First-principles data

ScHf₂Pb₂N₂ (P2/m, No. 10) by r2SCAN -> atomic volume 18.6 Å³/atom
BaPbCdF₆ (P3m1, No. 156) by r2SCAN+U -> density 6.32 g cm⁻³, decomposition energy (negative if stable) 41 meV per atom
Ti₂GeO₆ (P1̄, No. 2), (110) surface by r2SCAN -> E_surf 0.63 J/m^2
Li2NdAlO4 (I-42m) by HSE06 -> atomic volume 10.8 Å³/atom
Tl₂ZnO₂ (Ibam, No. 72), (211) surface by r2SCAN -> E_surf 0.07 J/m^2
cubic perovskite rubidium tantalate by PBEsol -> B0 200 GPa
ThNiSn (F4̄3m, No. 216), neutral Va_Ni defect, Ni-rich by r2SCAN -> E_form 1.10 eV
SrHgTe₂ (I4/mcm, No. 140) by G0W0 with spin-orbit coupling -> calculated electronic band gap 1.26 eV
PbThO₄ (P2/c, No. 13) by HSE06+D3 -> atomic volume 13.8 Å³/atom
CsSnF₃ (cesium trifluorostannate) (R3m, No. 160) by a fit to the RPA's screening (on r2SCAN's bands) -> inverse screening length μ 1.24 Å⁻¹
Ba₆MgNi₂W₃O₁₈ (I4/mmm, No. 139) by r2SCAN -> E_f -2.75 eV atom⁻¹
BiW₂O₇ (I4/mmm, No. 139) by r2SCAN+rVV10 -> net magnetic moment μ 0.00 μ_B/atom
Ca2PbZrO6 (R3) by HSE06 -> calculated smallest direct band-gap energy Eg,dir 3.63 eV, calculated Eg (with SOC) 3.60 eV
Fe2Pd3 (R-3m) by r2SCAN -> density 10.21 g cm⁻³, decomposition energy (negative if stable) 69 meV per atom, cohesion energy 4.40 eV atom⁻¹, total density of states (TDOS) at EF 0.66 per eV per atom
LaIn₃ (Pm3̄m, No. 221), elements: metals by r2SCAN -> energy cost of the most favourable interchange of two atoms of different species 2.69 eV
BeGa₂GeN₄ (Pmn2₁, No. 31) by r2SCAN -> shear modulus of elasticity 131 GPa, elastic modulus 322 GPa
Cu₁₈O₁₇(O₂) (P1, No. 1) by r2SCAN+U+rVV10 -> calculated electronic band gap 0.37 eV
AgInSi₂As₄ (I4̄, No. 82) by r2SCAN+rVV10 -> B0 73 GPa
Cs3Ca2F7 (I4/mmm) by r2SCAN+rVV10 -> density 4.07 g cm⁻³, decomposition energy (negative if stable) 214 meV per atom, cohesion energy 4.52 eV atom⁻¹
Nb₃Sb₂Te₅ (Pn3̄m, No. 224) by HSE06 -> calculated electronic band gap 1.14 eV
LuTiSi (I4/mmm) by PBEsol -> B0 100 GPa
MnThU₃N₈ (I4mm, No. 107) by r2SCAN -> net magnetic moment μ 0.00 μ_B/atom
Na₅Nb₈O₁₆ (P3̄m1, No. 164) by r2SCAN -> B0 92 GPa
CsZr3CoP2S2 (R-3m) by PBEsol -> E_f -1.45 eV atom⁻¹